First-principles data

With DFT-PBEsol, we obtain for PtCoO2 [R-3m] a V/N of 10 Å³ per atom.
Calculations on trigonal Au₂CuIn₃Sn₆ [P3m1] (-0.8% biaxial strain in the (0001) plane) with DFT-PBEsol yield a unit-cell edge length a of 4.332 Å, a unit-cell parameter c of 17.88 Å, a crystallographic density Dx of 8.651 g cm⁻³, a mean nearest-neighbour (NN) spacing of 2.820 Å, a shortest In–X distance (X in the first shell) of 2.721 Å and a first-shell In bond distance (max.) of 3.377 Å.
With DFT-PBEsol, we obtain for tetragonal O₆PbSrTi₂ [P4/mmm] (+2.25% biaxial strain in the (001) plane) (remark: doubtful) an effective mass of electrons of 0.64 m_e.
Calculations on monoclinic HfMoO₅ [C2] (at 2 GPa) with DFT-PBEsol yield a unit-cell edge length a of 12.83 Å, a unit cell dimension b of 4.838 Å, a unit-cell parameter c of 5.530 Å, a crystallographic density Dx of 7.047 g cm⁻³, a mean nearest-neighbour (NN) spacing of 1.873 Å and a shortest O–X distance (X in the first shell) of 1.755 Å.
With DFT-PBE, we obtain for GeSiN2O [Cm] (+3% uniaxial strain along [010], other dimensions held) a harmonic mean of the directional hole effective masses of 2.232 m_e and a uniaxial normal stress (compression negative) of 7.390 GPa.
With MACE-MPA-0 (machine-learned potential), we obtain for ScCu3In2O6 [C2/m] a formation energy from the elements of -1.7 eV/atom.
With PET-OMAD-S (machine-learned potential), we obtain for tetragonal H₂KLiS₂ [P4̄m2] (remark: without LO-TO splitting) a highest-frequency Γ mode without LO–TO splitting of 2536 cm-1.
Calculations on beta-GaSe (+3.38% shear strain between [1-100] and [0001]) with DFT (LDA) yield an effective mass of electrons of 0.10 m_e. As measured, unstrained GaSe (hexagonal, P63/mmc) has an electron mass of 0.5 m_e (in the basal plane).
With PBEsol+D3(BJ), we obtain for beta-Ge₃N₄ [P6₃/m] (started as P63/m) (remark: doubtful: it includes the strain energy of another functional's geometry) a formation energy from the elements of -0.2 eV/atom. Experimentally, Ge3N4 (phase not stated) has a formation enthalpy of -65.3 kJ/mol (298 K).
With DFT-PBEsol, we obtain for In3GaN3As [P3m1] (+1.5% shear strain between [0001] and [11-20]) a theoretical band gap Eg of 0.0 eV.
Calculations on trigonal AlBIn₄N₆ [P3m1] (at 16 GPa) with DFT-PBEsol yield a (V − V0)/V0 of -8.517 %.
Calculations on orthorhombic CoGe₃HfSc₂ [Pnma] with DFT-PBE yield a total magnetic moment per atom of 0.0 Bohr magnetons per atom.